Calculated properties

1. ZrTi2O6 [Cm], at 300 K: r2SCAN wavenumber below which vibrational modes carry 50% of the heat current 78 cm-1, wavenumber below which vibrational modes carry 90% of the heat current 410 cm-1
2. Pd(BF4)F [P4/n]: r2SCAN 1D u_rms(Pd) at 0 K 0.038 Å, 1D u_rms(B) at 0 K 0.058 Å, 1D u_rms(F) at 0 K 0.070 Å
3. CaMn(BO3)2 [R-3], 300 K: r2SCAN+U median phonon mean free path for heat conduction 45 nm, median group velocity of heat-carrying phonons 4.3 km s⁻¹, median lifetime of heat-carrying phonons 8.2 ps
4. zinc tin diphosphide (ZnSnP2) [P-4m2], 300 K: r2SCAN intragrain lattice thermal conductivity along a for a grain size of 100 nm 15 W m-1 K-1, single-grain lattice thermal conductivity κ_l (b axis, 100 nm grain) 15 W m-1 K-1, lattice thermal conductivity κ_L of an individual 100 nm crystallite along the c axis 12 W m-1 K-1
5. Sr3Cu2O5 [Immm], 600 K: r2SCAN frequency at 50% cumulative lattice thermal conductivity for 100 nm grains 98 cm-1, frequency at 90% cumulative lattice thermal conductivity for 100 nm grains 280 cm-1
6. RbHoSe2 [R-3m], 600 K: r2SCAN+rVV10 median phonon mean free path for heat conduction 8.7 nm, median group velocity of heat-carrying phonons 1.8 km s⁻¹, median lifetime of heat-carrying phonons 5.0 ps
7. TlDyS2 [R-3m], p-type carriers: HSE06 absolute Seebeck coefficient S(T = 600 K) at doping level N = 1e+18 cm⁻³ 457 μV/K, absolute Seebeck coefficient S(T = 600 K) at doping level N = 1e+19 cm⁻³ 264 μV/K, absolute Seebeck coefficient S(T = 600 K) at doping level N = 1e+20 cm⁻³ 102 μV/K
8. beta-dibarium titanate, 300 K: r2SCAN median phonon mean free path for heat conduction 13 nm, median group velocity of heat-carrying phonons 2.1 km s⁻¹, median lifetime of heat-carrying phonons 5.6 ps
9. pentalithium aluminate (Li5AlO4) [Pmmn]: r2SCAN rms vibrational amplitude of O in the a direction at 298 K 0.078 Å, root-mean-square displacement of oxygen atoms along b at 298 K 0.081 Å, 298 K rms displacement ⟨u_c²⟩^(1/2) of oxygen atoms 0.079 Å
10. AuCrSe4 [P2/m]: r2SCAN 1D u_rms(Au) at 0 K 0.033 Å, 1D u_rms(Cr) at 0 K 0.043 Å, 1D u_rms(Se) at 0 K 0.042 Å
11. Ca3V2Si3O12 [P-1]: r2SCAN+U (remark: without LO-TO splitting) top zone-centre optical mode 999 cm-1
12. Mg2NbMoO6 [R3], at 600 K: r2SCAN+U median phonon mean free path for heat conduction 20 nm, median group velocity of heat-carrying phonons 3.9 km s⁻¹, median lifetime of heat-carrying phonons 4.1 ps
13. Zn2Pt3O8 [C2/m], free carriers (electrons): HSE06 + spin-orbit coupling absolute Seebeck coefficient S(T = 600 K) at doping level N = 1e+18 cm⁻³ -708 μV/K, absolute Seebeck coefficient S(T = 600 K) at doping level N = 1e+19 cm⁻³ -510 μV/K, absolute Seebeck coefficient S(T = 600 K) at doping level N = 1e+20 cm⁻³ -314 μV/K, absolute Seebeck coefficient S(T = 600 K) at doping level N = 1e+21 cm⁻³ -136 μV/K
14. KBiO2 [C2/c], holes: HSE06 + spin-orbit coupling absolute Seebeck coefficient S(T = 900 K) at doping level N = 1e+18 cm⁻³ 733 μV/K, absolute Seebeck coefficient S(T = 900 K) at doping level N = 1e+19 cm⁻³ 535 μV/K, absolute Seebeck coefficient S(T = 900 K) at doping level N = 1e+20 cm⁻³ 339 μV/K, absolute Seebeck coefficient S(T = 900 K) at doping level N = 1e+21 cm⁻³ 157 μV/K
15. β-NaFeO2-type zinc germanium dinitride, p-type carriers: HSE06 + spin-orbit coupling absolute Seebeck coefficient S(T = 600 K) at doping level N = 1e+18 cm⁻³ 698 μV/K, absolute Seebeck coefficient S(T = 600 K) at doping level N = 1e+19 cm⁻³ 500 μV/K, absolute Seebeck coefficient S(T = 600 K) at doping level N = 1e+20 cm⁻³ 308 μV/K, absolute Seebeck coefficient S(T = 600 K) at doping level N = 1e+21 cm⁻³ 143 μV/K
16. tristrontium dibismuthide (Sr3Bi2) [R-3], free carriers (electrons): r2SCAN + spin-orbit coupling (remark: The undoped crystal's own electrons and holes change the coefficient by 10 μV/K or more up to 10¹⁸ per cm³ at 300 K, up to 10¹⁹ at 600 K and up to 10²⁰ at 900 K, and the second set's often at heavier doping and lower temperature too. Those values, of which some even have their sign reversed, hang on the gap, and on giving electrons and holes the same relaxation time. r2SCAN usually makes a gap too narrow. HSE06 gives these bands a gap of 0.25 eV) absolute Seebeck coefficient S(T = 300 K) at doping level N = 1e+18 cm⁻³ -281 μV/K, absolute Seebeck coefficient S(T = 300 K) at doping level N = 1e+19 cm⁻³ -160 μV/K, absolute Seebeck coefficient S(T = 300 K) at doping level N = 1e+20 cm⁻³ -59 μV/K, absolute Seebeck coefficient S(T = 300 K) at doping level N = 1e+21 cm⁻³ -38 μV/K
17. Sr3AlO4F [I4/mcm]: r2SCAN phonon free energy at 50 K 55 meV atom⁻¹, phonon free energy at 100 K 53 meV atom⁻¹, phonon free energy at 200 K 41 meV atom⁻¹, phonon free energy at 298 K 19 meV atom⁻¹, phonon free energy at 600 K -83 meV atom⁻¹, phonon free energy at 1000 K -276 meV atom⁻¹
18. InGa7N8 [Cm]: r2SCAN pressure coefficient dω/dp of the highest optical phonon 4.4 cm-1/GPa, −∂ln ν/∂ln V for the topmost phonon mode 1.19, minimum of −∂ln ω_i/∂ln V over modes with ω_i ≥ 50 cm-1 -0.5, modulus of volume elasticity 187 GPa
19. Na2MgGeO4 [Pc]: r2SCAN average Na vibrational frequency ω_av 206 cm-1, average Mg vibrational frequency ω_av 366 cm-1, average Ge vibrational frequency ω_av 297 cm-1, average O vibrational frequency ω_av 448 cm-1
20. wolframite-type magnesium wolframate, free carriers (electrons): HSE06 + spin-orbit coupling absolute Seebeck coefficient S(T = 300 K) at doping level N = 1e+18 cm⁻³ -617 μV/K, absolute Seebeck coefficient S(T = 300 K) at doping level N = 1e+19 cm⁻³ -420 μV/K, absolute Seebeck coefficient S(T = 300 K) at doping level N = 1e+20 cm⁻³ -231 μV/K, absolute Seebeck coefficient S(T = 300 K) at doping level N = 1e+21 cm⁻³ -95 μV/K
21. HfZr2Pt4Sb4 [I-42m]: r2SCAN mean Hf on-site force constant 217 N/m, mean Zr on-site force constant 206 N/m, mean Pt on-site force constant 174 N/m, mean Sb on-site force constant 158 N/m
22. Ir2TiAl [I4/mmm]: r2SCAN mean Ir on-site force constant 198 N/m, mean Ti on-site force constant 191 N/m, mean Al on-site force constant 147 N/m
23. MgBeSe2 [Cm]: r2SCAN (remark: signs depend on the cell's orientation) e11 coefficient 0.15 C/m², e12 coefficient 0.03 C/m², e13 coefficient -0.09 C/m², e15 coefficient 0.03 C/m², e24 coefficient -0.13 C/m², e26 coefficient 0.02 C/m²
24. CuHg2GaS4 [I-4], 300 K: r2SCAN median phonon mean free path for heat conduction 30 nm, median group velocity of heat-carrying phonons 1.6 km s⁻¹, median lifetime of heat-carrying phonons 15 ps